Simulation summary

Mo2Nb2S7Se [P3m1]
functional: GFN1-xTB (tight binding)
electronic DOS in a window of about ±0.4 eV centered on the Fermi energy: 0.483 states/eV per atom

Al7NiPt2Ru4 [P4mm], [110] axis strained by +2.4%, remaining dimensions unchanged
functional: DFT (LDA)
electronic DOS in a window of about ±0.4 eV centered on the Fermi energy: 0.459 states/eV per atom

Zn7Nb6 [R-3m], (0001) plane strained biaxially by -1.5%
functional: DFT-PBEsol
electronic DOS in a window of about ±0.4 eV centered on the Fermi energy: 0.628 states/eV per atom

PdFe2Ru [P4/mmm], at p = 6 GPa
functional: DFT-r2SCAN
remark: doubtful
electronic DOS in a window of about ±0.4 eV centered on the Fermi energy: 0.705 states/eV per atom
maximum site-projected spin moment: 3.371 μ_B

Sb [Pm-3m]
functional: r2SCAN+D3(BJ)
electronic DOS in a window of about ±0.4 eV centered on the Fermi energy: 0.449 states/eV per atom

WGeSi [Ibam], uniaxial strain ∥ [010]: +2.4%
functional: DFT-PBE
electronic DOS in a window of about ±0.4 eV centered on the Fermi energy: 0.191 states/eV per atom

WTiLiO5 [Amm2], uniaxial strain ∥ [001]: -0.75%
functional: DFT-PBE
remark: doubtful
electronic DOS in a window of about ±0.4 eV centered on the Fermi energy: 0.300 states/eV per atom

AuCu3Sn4 [Pmma]
functional: DFT-r2SCAN
electronic DOS in a window of about ±0.4 eV centered on the Fermi energy: 0.323 states/eV per atom

Sn3WO8 [Pmmm], (100) plane strained biaxially by +1%
functional: DFT-PBEsol
electronic DOS in a window of about ±0.4 eV centered on the Fermi energy: 0.297 states/eV per atom
E(ε) − E(0): 1.422 meV/atom
half-trace of the in-plane stress tensor (compression negative): 2.195 GPa

Nb4Ta3N7 [I4/mmm], (001) plane strained biaxially by -1%
functional: optB88-vdW
electronic DOS in a window of about ±0.4 eV centered on the Fermi energy: 0.455 states/eV per atom

CuPt-ordered GaAs0.5Sb0.5
functional: revPBE+D3(BJ)
electronic DOS in a window of about ±0.4 eV centered on the Fermi energy: 0.049 states/eV per atom

Cu7Ag2Au3 [P-4m2]
functional: DFT-r2SCAN
remark: doubtful
electronic DOS in a window of about ±0.4 eV centered on the Fermi energy: 0.230 states/eV per atom

Nb3TaO8 [Cmmm]
functional: DFT-r2SCAN
electronic DOS in a window of about ±0.4 eV centered on the Fermi energy: 0.341 states/eV per atom

Sr4SbNbS8 [C2/m], on the lattice of Ba4SbNbS8
functional: vdW-DF-C09
remark: doubtful: the average over energy may be far from the value at the Fermi level itself, and can even change the other way
electronic DOS in a window of about ±0.4 eV centered on the Fermi energy: 0.172 states/eV per atom

Ir6LaLuB4 [P6/mmm], uniaxial strain ∥ [0001]: -3%
functional: DFT-PBE
electronic DOS in a window of about ±0.4 eV centered on the Fermi energy: 0.396 states/eV per atom
σ (uniaxial, tension positive): -4.325 GPa

GdCo4B4 [P42/nmc], +2.4% uniaxial strain along [110], other dimensions held
functional: DFT-PBE
electronic DOS in a window of about ±0.4 eV centered on the Fermi energy: 0.639 states/eV per atom
spin polarization around the Fermi energy: -0.55 %
maximum site-projected spin moment: 6.766 μ_B
E(ε) − E(0): 7.088 meV/atom
σ (uniaxial, tension positive): 9.357 GPa

V2Ca2O5 [Pbam], uniaxial strain ∥ [100]: -1.2%
functional: DFT-PBE
remark: not the ground state
electronic DOS in a window of about ±0.4 eV centered on the Fermi energy: 0.518 states/eV per atom
spin polarization around the Fermi energy: 57.29 %
maximum site-projected spin moment: 1.524 μ_B
E(ε) − E(0): 0.705 meV/atom
σ (uniaxial, tension positive): -1.405 GPa

Tl2Pb2CrO6 [I4/mmm]
functional: DFT-r2SCAN
electronic DOS in a window of about ±0.4 eV centered on the Fermi energy: 0.379 states/eV per atom
spin polarization around the Fermi energy: 36.17 %
maximum site-projected spin moment: 1.474 μ_B

SnCuAg2 [P3m1], at p = 6 GPa
functional: DFT (LDA)
remark: doubtful
electronic DOS in a window of about ±0.4 eV centered on the Fermi energy: 0.307 states/eV per atom

ordered Pt2Ge0.25Si0.75 [P2/m]
functional: DFT-PBE
electronic DOS in a window of about ±0.4 eV centered on the Fermi energy: 0.273 states/eV per atom

Sn4Si4C5Ge3 [P3m1], at 6 GPa
functional: DFT (LDA)
electronic DOS in a window of about ±0.4 eV centered on the Fermi energy: 0.170 states/eV per atom

Mn2AgAl [P4/mmm], spins alternating (110) planes
functional: DFT (LDA)
electronic DOS in a window of about ±0.4 eV centered on the Fermi energy: 1.250 states/eV per atom
maximum site-projected spin moment: 2.537 μ_B
energy referenced to the solution from a ferromagnetic initial guess: 117.3 meV per Mn atom

Cr2NiS4 [Fd-3m]
functional: DFT-PBEsol
remark: doubtful
electronic DOS in a window of about ±0.4 eV centered on the Fermi energy: 0.511 states/eV per atom
spin polarization around the Fermi energy: 60.29 %
maximum site-projected spin moment: 2.466 μ_B
experiment: Cr2NiS4 (monoclinic, C2/m): ordered moment = 2 μB (for Cr, neutron diffraction)

Mo3P (trimolybdenum phosphide) [I-42m], (001) plane strained biaxially by -1.2%
functional: DFT-r2SCAN
electronic DOS in a window of about ±0.4 eV centered on the Fermi energy: 0.651 states/eV per atom
E(ε) − E(0): 6.067 meV/atom
half-trace of the in-plane stress tensor (compression negative): -5.527 GPa